Simulation summary

With r2SCAN+rVV10 with HSE06 band edges, we obtain for the thallium bismuth telluride TlBiTe2 (R-3m) a p-type pinning level above the valence band edge of -0.22 eV and an n-type Fermi-level limit below the conduction band edge of -0.02 eV.
Calculations on the magnesium mercury cadmium selenide Mg2HgCdSe4 (I-42m) with r2SCAN+rVV10 with HSE06 band edges yield a p-type pinning level above the valence band edge of 0.18 eV and an n-type Fermi-level limit below the conduction band edge of -0.18 eV.
With r2SCAN+rVV10 with HSE06 band edges, we obtain for C19H9F6O3P (R-3c) a p-type pinning level above the valence band edge of 0.21 eV.
Calculations on Ag4HgGe2S7 (Cc) with r2SCAN with HSE06 band edges yield a p-type pinning level above the valence band edge of 0.47 eV and an n-type Fermi-level limit below the conduction band edge of 0.52 eV.
With r2SCAN with HSE06 band edges, we obtain for LaPdSbO6 (P312) a p-type pinning level above the valence band edge of 2.16 eV.
Calculations on β-Ca3Al2N4 with r2SCAN with HSE06 band edges yield a p-type pinning level above the valence band edge of 0.30 eV and an n-type Fermi-level limit below the conduction band edge of 0.70 eV.
Calculations on the strontium beryllium oxide SrBe3O4 (P-62c) with r2SCAN with HSE06 band edges (remark: only lower bounds) yield a p-type pinning level above the valence band edge of 0.67 eV and an n-type Fermi-level limit below the conduction band edge of 0.31 eV.
Calculations on CaMg2Bi2 (P-3m1) with r2SCAN+rVV10 with HSE06 band edges yield a p-type pinning level above the valence band edge of -0.53 eV and an n-type Fermi-level limit below the conduction band edge of -0.06 eV.